First-principles data

GFN1-xTB (tight binding) gives Mo4SSe7 (space group P3m1) (-1% biaxial strain in the (0001) plane) (remark: doubtful: it relaxed to a cell whose proportions differ from the given one's by over 8%) an average electron effective mass of 0.92 m0.
PBEsol gives Ti2NbCo4Al5 (space group Pm) (-2.25% biaxial strain in the (100) plane) a near-Fermi-level density of states (DOS, window half-width ≈ 0.4 eV) of 0.765 states/eV per atom, a strain energy per atom of 11.80 meV/atom and an avg. in-plane stress (+ = tension) of -6.510 GPa.
PBE predicts that tetragonal ordered Sn0.5Ge2.5N4 (space group I-4) has an average electron effective mass of 0.16 m0.
SevenNet-l3i5 (machine-learned potential) gives rhombohedral LaTaO2Se2 (space group R-3m) a B_0 of 114 GPa.